compound	system	theory	remark	result
N on C's site with added H near the interface of nitrided SiO2 on the polar faces of 4H-SiC	1.4 Å deep on the 4H-SiC side of interface 1, nitrided SiO2/Si-face 4H-SiC(0001)	HISS	one site in one model; a metastable level in HSE06; its depth differs with its charge; the same calculation in HSE06 missed its lab check	thermodynamic charge-state transition energy (+2/+1) measured from the valence band top of 4H-SiC 3.29 eV; thermodynamic charge-state transition energy (+1/0) measured from the valence band top of 4H-SiC 1.53 eV
Al2O3/4H-SiC(0001) interface with one nearby C atom replaced by Si	in 4H-SiC, 5.8 Å from interface 2 on the C face (000-1) facing Al2O3, bonded to 4 Si	r²SCAN	one site in one model; one charge is only metastable; the same calculation in HSE06 missed its lab check	thermodynamic charge-state transition energy (+2/+1) measured from the valence band top of 4H-SiC -0.30 eV